First-principles data

Within transition-state theory on r2SCAN+rVV10, the reaction Al(iBu)3 → Al(iBu)2* + iBu* (Al(iBu)3 = triisobutylaluminium) at a full inhibitor layer of butanethiol (bound by BuSH → C4H9S* + ½ H2; 6.1 per nm²) on clean (110) surface of tungsten (lateral cell area 1.48 nm², under 10 Pa of gas) (remark: not checked against measurements; from a constrained structure, not a true saddle; the final products' energy is unknown; with estimated vibrations) is found to have a log10 of the site-normalized net reaction rate in s⁻¹ at 150 °C, with competing channels neglected of -131.0, a log10 of the site-normalized net reaction rate in s⁻¹ at 250 °C, with competing channels neglected of -106.7 and a log10 of the site-normalized net reaction rate in s⁻¹ at 350 °C, with competing channels neglected of -90.1.

Within rev-vdW-DF2//r2SCAN+rVV10, the reaction O-H* + Ni(dmap)2 → O-Ni(dmap)* + Hdmap (Ni(dmap)2 = bis(1-dimethylamino-2-propoxo)nickel) on OH-terminated amorphous SiO2 (4.1 OH nm⁻²) (slab cell with a surface area of 1.45 nm²) (remark: not checked against measurements; one patch of a glass that a learned potential made; the slab has a lower form) is found to have an energy change of reaction from isolated reactants to adsorbed products of -1.03 eV, a ΔE_rxn (separated reactants → separated products) of 0.06 eV and a desorption energy E_des of the gas-phase product of 1.09 eV.

Within rev-vdW-DF2//r2SCAN+rVV10, tetrakis(dimethylamido)hafnium adsorbed on a full inhibitor layer of butyl(dimethylamino)dimethylsilane (bound by SiMe2(nBu)(NMe2) + H* → SiC6H15* + C2H7N; 2.5 per nm²), less one molecule per cell, on OH-terminated amorphous HfO2 (6.7 OH nm⁻²) (slab cell with a surface area of 1.19 nm²) (remark: not checked against measurements; includes a rearrangement of the surface; one patch of a glass that a learned potential made) is found to have a molecular E_ads, negative for exothermic adsorption of -0.41 eV.

Within transition-state theory on rev-vdW-DF2//r2SCAN+rVV10, the reaction MoCl5 → MoCl4* + Cl* at a full inhibitor layer of ethanethiol (bound by EtSH → C2H5S* + ½ H2; 5.0 per nm²), less one molecule per cell, on TiN(100) (clean surface) (lateral cell area 1.78 nm², under 10 Pa of gas) (remark: not checked against measurements; from a constrained structure, not a true saddle; with estimated vibrations) is found to have an Arrhenius activation energy of the reaction from the adsorbed state at 400 °C of 0.84 eV, a lg(k/s⁻¹) for the reaction starting from the adsorbed state, 400 °C of 6.9, a log10 of the back-reaction rate constant in s⁻¹ at 400 °C of 9.2 and a log10 of the gross forward rate per site in s⁻¹ at 400 °C, not corrected for the reverse reaction of 4.1.

The reaction MoOCl4 → MoCl4* + O* on clean (10-10) surface of ruthenium (slab cell with a surface area of 0.92 nm²) was studied in r2SCAN+rVV10 (remark: this method missed its lab check on barriers; a bond of the adsorbed molecule is much longer than in the gas; a higher saddle may lie on the way; r2SCAN+rVV10's magnetism here may be an artefact), where its activation barrier from the adsorbed state equals 0.50 eV.

Within r2SCAN+rVV10, the reaction C8H20NSi* → CH2* + C7H18NSi* at a full inhibitor layer of butyl(dimethylamino)dimethylsilane (bound by SiMe2(nBu)(NMe2) → SiC8H20N* + ½ H2; 1.3 per nm²) on clean (111) surface of copper (slab cell with a surface area of 1.48 nm²) (remark: this method missed its lab check on layers' densities and losses; other bonds change too; the products may lie far above their lowest places) is found to have an E_rxn, adsorbed final state of 1.16 eV.

Within rev-vdW-DF2//r2SCAN+rVV10, the reaction MoF6 → MoF5* + F* at a full inhibitor layer of aniline (bound by aniline → C6H6N* + ½ H2; 2.6 per nm²) on clean (110) surface of molybdenum (slab cell with a surface area of 1.54 nm²) (remark: not checked against measurements; the adsorbed precursor is ionized, so this holds only at about one per cell; the inhibitors move aside, over an unknown barrier) is found to have an activation barrier from the adsorbed state of 1.37 eV.